Task: estimate the LDA result for Pd3Zn2Sr in P6/mmm, #191 (remark: doubtful: it includes the strain energy of another functional's geometry).
Answer: energy of mixing ΔE_mix (reference states: SrZn5 and SrPd5, both in space group P6/mmm) -355.7 meV/atom

Q: What does r2SCAN give for Pd4ZnSr in Cmmm, #65 (remark: doubtful: the cell and its end members may not have kept one structure)?
A: The energy of mixing ΔE_mix (reference states: SrZn5 and SrPd5, both in space group P6/mmm) is -216.5 meV/atom.